Calculated properties

thermal ALD of Ru on Ru(0001) from Ru(tmm)(CO)3, then CH3CH2I, then H2, doses: 10 Pa for 2 s then 100 Pa for 10 s then 100 Pa for 10 s, with 5 s purges, tmm: trimethylenemethane; a mean-field microkinetic model on r2SCAN+rVV10//rev-vdW-DF2 (worse than guessing on published processes) (remark: this model missed its lab check; the model has no sink for the precursor's carbon, so any that stays limits growth; no growth of Ru, with solid C favoured; that may be false, as this functional puts deposition too far uphill; not yet steady); net Ru gain per ALD cycle at a substrate temperature of 100 °C 0.10 atoms/nm²